Computed values

* wurtzite GeC [P63mc, hexagonal], starting prototype: wurtzite: DFT (LDA) (remark: doubtful: it includes the strain energy of another functional's geometry) energy difference ΔE with respect to the P63mc phase 3.36 meV per atom
* 9R-MnBaO3: MACE-MPA-0+D3(BJ) (machine-learned potential) (remark: not the ground state) energy difference ΔE with respect to the P63mc phase -1.20 meV per atom
* SiC [P3m1, trigonal]: PET-OMat-S (machine-learned potential) energy difference ΔE with respect to the P63mc phase 0.04 meV per atom
* beta-AgI, starting prototype: wurtzite: vdW-DF energy difference ΔE with respect to the P63mc phase -2.11 meV per atom
* CaGe2 [P6/mmm, hexagonal]: MACE-MPA-0 (machine-learned potential) energy difference ΔE with respect to the P63mc phase 104.1 meV per atom
* SnS2 [Fd-3m, cubic]: PET-OMat-S+D3(BJ) (machine-learned potential) energy difference ΔE with respect to the P63mc phase 0.55 meV per atom
* zinc-blende ZnS [F-43m]: DFT (LDA) energy difference ΔE with respect to the P63mc phase -1.02 meV per atom
* wurtzite CdS, starting prototype: wurtzite: DFT (r2SCAN) energy difference ΔE with respect to the P63mc phase -1.38 meV per atom
* h-GaTe: MACE-MPA-0 (machine-learned potential) (remark: doubtful: it includes the strain energy of another functional's geometry) energy difference ΔE with respect to the P63mc phase 0.21 meV per atom
* ordered ZnS0.5Se0.5 [R3m, rhombohedral]: PBE+D3(BJ) energy difference ΔE with respect to the P63mc phase -2.35 meV per atom
* zinc-blende MgSe [F-43m, cubic]: DFT (PBE) energy difference ΔE with respect to the P63mc phase -0.04 meV per atom
* MoN [I4/mmm, tetragonal]: PBE+D2 (remark: doubtful: it includes the strain energy of another functional's geometry) energy difference ΔE with respect to the P63mc phase 277.0 meV per atom